{"compound": "Ru(0001) with 1 ML of H in fcc sites", "system": "surface Ru atom (bonded to 4 H and 9 Ru; 0.1 Å above the adsorbate-free surface's top heavy atom) beside adsorbed atomic Br, coverage 0.99 per nm²", "method": "r2SCAN on r2SCAN+rVV10 geometries", "remark": "a bond of the surface opens", "Q_Bader of Ru (ground state) [e]": 0.19, "Bader charge of Ru with the core hole (hole charge included) [e]": -0.17}
{"compound": "bare RuAl(110)", "system": "surface Ru atom (bonded to 6 Al and 4 Ru, and to Ti and I of the adsorbate; 0.2 Å above the adsorbate-free surface's top heavy atom) beside intact adsorbed TiI4, coverage 1.00 per nm²", "method": "r2SCAN on r2SCAN+rVV10 geometries", "remark": "partly dissociated, with a bond stretched by over 18%; at best metastable, as a reacted form is lower", "Q_Bader of Ru (ground state) [e]": -1.61, "Bader charge of Ru with the core hole (hole charge included) [e]": -1.49}
{"compound": "Ru interstitial in a-LaAlO3", "system": "charge +2, mean over cells", "method": "r²SCAN", "remark": "a learned potential made the glass", "Bader charge of Ru in the initial state of the migration [e]": 1.02, "total magnetic moment in the initial state of migration [μ_B]": 2, "dNN(Ru) in the initial state of migration [angstrom]": 1.98, "elastic strain energy of the glass network at the start of migration [eV]": 3.62}
{"compound": "one ruthenium atom on an unsupported hexagonal BN monolayer with a 21.8° tilt boundary of five- and seven-membered rings, with B-B bonds", "system": "where it lands from above", "method": "r2SCAN+rVV10", "QTAIM charge of Ru [e]": -0.16, "atomic moment of ruthenium by Hirshfeld analysis [μ_B]": 1.91, "total magnetic moment [μ_B]": 2, "shortest Ru–B distance d_min [angstrom]": 2.00}
{"compound": "an extra Ru atom in organosilicate glass (SiCOH) with one methyl group to each Si", "system": "charge 0, mean over cells", "method": "r²SCAN", "remark": "the glass is a bond-switching model", "Bader charge of Ru in the initial state of the migration [e]": 0.10, "total magnetic moment in the initial state of migration [μ_B]": 0, "dNN(Ru) in the initial state of migration [angstrom]": 1.55, "elastic strain energy of the glass network at the start of migration [eV]": 7.27}
{"compound": "single Ru atom on suspended single-layer 1H-TaS2 with one V_S in the top face", "system": "where it lands from below", "method": "rev-vdW-DF2", "QTAIM charge of Ru [e]": 0.11, "atomic moment of ruthenium by Hirshfeld analysis [μ_B]": 0.69, "total magnetic moment [μ_B]": 1.01, "shortest Ru–S distance d_min [angstrom]": 2.22, "shortest Ru–Ta distance d_min [angstrom]": 2.69}
{"compound": "clean Ir(111)", "system": "Ru atom (in C5H5Ru; bonded to 5 C, and to 3 Ir of the surface) of the adsorbed product of the step RuCp2 → Ru(C5H5)* + C5H5*, coverage 0.98 per nm²", "method": "r2SCAN on r2SCAN+rVV10 geometries", "remark": "the product may have lower forms", "Q_Bader of Ru (ground state) [e]": 0.43, "Bader charge of Ru with the core hole (hole charge included) [e]": 0.10, "change in adsorbate Bader electron population from the ground state to the core-hole state (overestimates electron transfer)": 1.18}
{"compound": "Ru interstitial in a-HfO2", "system": "charge +2, mean over cells", "method": "r²SCAN", "remark": "a learned potential made the glass", "Bader charge of Ru in the initial state of the migration [e]": 1.09, "total magnetic moment in the initial state of migration [μ_B]": 0, "dNN(Ru) in the initial state of migration [angstrom]": 2.04, "elastic strain energy of the glass network at the start of migration [eV]": 2.61}
{"compound": "Ru interstitial in a-HfSiO4", "system": "charge +4, mean over cells' lowest sites", "method": "r²SCAN", "remark": "a learned potential made the glass", "QTAIM charge of Ru [e]": 1.84, "total magnetic moment [μ_B]": 2.7}
{"compound": "an extra Ru atom in organosilicate glass (SiCOH) with two methyl groups to three Si", "system": "charge +1, mean over cells' lowest sites", "method": "r²SCAN", "remark": "the glass is a bond-switching model", "QTAIM charge of Ru [e]": 0.78, "total magnetic moment [μ_B]": 3}